Within r2SCAN, a rhodium-for-nitrogen substitution (Rh_N) in hexagonal Ta5N6 (tantalum nitride) (space group P63/mcm) (remark: not checked against measurements; the ideal crystal is unstable in this method) is found to have a solution energy (against bulk Rh and N2) of 3.60 eV. Within DD-PBE0 on HSE06 geometries, the nitrogen–aluminum complex (N_O–Al_Hf) in ordered Hf0.5Zr0.5O2 (space group Pc) (ferroelectric orthorhombic phase with alternating (001) planes of Hf and Zr, q = +1, S = 1/2, at the O site neighboring 2 Hf and 1 Zr at 2.11 Å on average, near-C1 symmetry) is found to have a net spin on all the Al atoms of 0.00 electrons, a net spin on all the Hf atoms of 0.01 electrons, a net spin on all the N atoms of 0.80 electrons, a net spin on all the O atoms of 0.19 electrons and a net spin on all the Zr atoms of 0.00 electrons. Within HSE06 on r2SCAN geometries, interstitial Li at the perfect basal screw dislocation in AlN (space group P63mc) (Burgers vector 1/3⟨11-20⟩, line along ⟨11-20⟩, core structure: shuffle set, in the middle of a six-membered ring, one defect per 12.4 Å of line) (remark: the same calculation in r2SCAN missed its lab check in Si) is found to have a binding energy to the dislocation (positive if they attract, Fermi level 0.27 eV above the valence band) of 0.73 eV and a binding energy to the dislocation (positive if they attract, Fermi level 5.28 eV above the valence band) of 3.49 eV. The removal of one surface atom as AuCl(g) on Cl-covered Au(111) at a coverage of 1.1 Cl atoms/nm², starting from the clean surface (0.87 nm² surface cell) was studied in rev-vdW-DF2//r2SCAN+rVV10 (remark: not checked against measurements; an upper bound), where its removal energy (at the easiest site found, with any ligands taken from the surface) equals 3.48 eV.